Calculated properties

| crystal | case | method | remark | result |
|---|---|---|---|---|
| monoclinic HfO2 | Ti_Hf–Ca_Hf center, lowest formation energy configuration for each q | HSE06 | the pair may not be bound; the supercell may bias an open shell's anisotropy; its two charges lie on unlike sites or axes; not checked against measurements | (-2/-3) charge transition level above the VBM at -1.5% hydrostatic volume change 4.464 eV; (-2/-3) charge transition level above the VBM at +1.5% hydrostatic volume change 4.318 eV; thermodynamic transition level ε(-2/-3) relative to the valence band maximum under -2% biaxial strain in the (001) plane 4.668 eV; thermodynamic transition level ε(-2/-3) relative to the valence band maximum under +2% biaxial strain in the (001) plane 4.145 eV; defect level E(-2/-3) − Ev, uniaxially stressed along [100] to -1% strain 4.438 eV; defect level E(-2/-3) − Ev, uniaxially stressed along [100] to +1% strain 4.323 eV |
| 4H-SiC | Ir_C center, 4H polytype, C k site, charge state -1, Ir relaxed off-site, free-carrier scattering neglected, defect concentration 1×10²⁰ cm⁻³, directionally averaged | r2SCAN + T-matrix and Boltzmann transport | this method missed its lab check on dopants that give free carriers; the defect's scattering is probably a little low | relative lowering of the 300 K lattice thermal conductivity 74 %; extra thermal resistivity at room temperature 6.6 m K/kW |
| reaction Mo(PhMe)2(g) + 20/3 (CH3)2NNH2(g) → Mo(s) + 20/3 CH3NCH2(g) + 20/3 HCN(g) + 22/3 CH4(g) | - | CCSD(T) with measured sublimation enthalpies | - | change in enthalpy on reaction, ΔH, at 298 K 0.53 eV |
| bare Ta(110) | ordered monolayer of the alkyne C20H38 (R-C≡CH → RCC* + ½ H2, R = octadecyl) | BEEF-vdW on rev-vdW-DF2 geometries | not checked against measurements; a small difference, which magnifies errors | differential reaction energy per molecule from 3.72 to 4.35 molecules/nm² (negative = favorable) -5.1 eV; differential reaction energy per molecule from 4.35 to 5.21 molecules/nm² (negative = favorable) -3.4 eV |